First-principles data

We ran HSE06 hybrid DFT on Sr4PbTe3Se2 (Cm) and found that its calculated band gap is 2.37 eV.

When VTiMo2Te8 (Pmm2) is calculated with PBEsol+DMFT, the calculated band gap is 0.00 eV.

When CuPb2As3 (Cc) (-1.5% biaxial strain in the (010) plane) is calculated with HSE06 hybrid DFT, the calculated band gap is 0.00 eV.

We ran r2SCAN meta-GGA on Fe3Ga (Immm) (-1% axial strain in the [010] direction) and found that its calculated band gap is 0.00 eV.

When Pd4CuIn (P3m1) is calculated with HSE06 hybrid DFT, the calculated band gap is 0.00 eV.

We ran DFT (PBEsol) on wurtzite MgTe (P6_3mc) and found that its calculated band gap is 2.38 eV. When it is measured, the band gap is 3.49 eV (β, wurtzite, direct).

When BaCaCuGa (R3m) is calculated with HSE06 hybrid DFT, the calculated band gap is 0.00 eV.

We ran HSE06 hybrid DFT on BeAlSiP3 (Cc) and found that its calculated band gap is 2.18 eV.

We ran r2SCAN meta-GGA on ZrNb3C2N2 (P4/mmm) (keeping the TiNb3C2N2 lattice) and found that its calculated band gap is 0.00 eV.

When R-Nb2O5 (C2/m) (+2% uniaxial strain along [010], other dimensions held) is calculated with TM, the calculated band gap is 2.35 eV. Experiment gives Nb2O5 (phase not stated) a band gap of 3.4 eV (n-type).

When Sr2AuSb (Fm-3m) is calculated with r2SCAN meta-GGA, the calculated band gap is 0.84 eV.

When ramsdellite TiO2 (keeping the ZrO2 lattice) is calculated with AM05, the calculated band gap is 2.66 eV. As measured, unstrained TiO2 (tetragonal) has a band gap of 3.1 eV.

When Ca2P2O7 (C2/m) is calculated with HISS, the calculated band gap is 8.22 eV. In the lab, Ca2P2O7 (phase not stated) shows an optical gap of 8.3 eV.

We ran DFT (PBEsol) on In2Ga2PAs3 (P3m1) (at p = 2 GPa) and found that its calculated band gap is 0.00 eV.

We ran HSE06 hybrid DFT on NaLaSSe (R3m) and found that its calculated band gap is 3.17 eV.

We ran r²SCANh+SOC on Sn2Ge2SSe3 (Pm) (biaxial ε_∥ = +2%, (001) plane) and found that its calculated band gap is 1.47 eV.

We ran DD-r²SCANH on RbCs2TeF (P4/mmm) and found that its calculated band gap is 3.62 eV.

When AgCu5 (Cmmm) is calculated with DFT (PBEsol), the calculated band gap is 0.00 eV.

We ran r²SCAN+rVV10 on CdHg3Te4 (Amm2) and found that its calculated band gap is 0.00 eV.

When V2ReCuAs2 (Imma) is calculated with HSEsol, the calculated band gap is 0.00 eV.

We ran HSE12s on ZrTi2Se6 (R-3) (biaxial ε_∥ = +3%, (0001) plane) and found that its calculated band gap is 0.57 eV.

We ran PBE0 on SrRuHgH6 (R3m) and found that its calculated band gap is 4.00 eV.

We ran AM05 on Ba2TiPtO6 (Fm-3m) (keeping the Ba2ZrPtO6 lattice) and found that its calculated band gap is 0.59 eV.

We ran r2SCAN meta-GGA on Li2Ga2Se3Te (C2) and found that its calculated band gap is 2.49 eV.